Computed values

With ωB97X-D3(BJ), we obtain for gaseous Co(C2Me2)(CO)2(NO)⁻ (doublet, anion of: (2-butyne)dicarbonyl(nitrosyl)cobalt) a shortest center-to-ligand Co-C distance of 1.782 Å, a center-to-ligand d_max(Co–C) of 1.922 Å, a Co–N separation of 2.069 Å, a C–Co–C valence angle of 110 °, a C-Co-C2Me2 angle of 121 degrees and a θ(C–Co–N) of 94 °.